| Crystal | Symmetry | Case | Functional | Surface energy σ [J m⁻²] |
|---|---|---|---|---|
| BaRhPdBi2 | P21/m | (013) surface | r2SCAN+rVV10 | 0.90 |
| tetragonal MgBeSi₂N₄(102) | I4̄ | - | r²SCAN | 2.40 |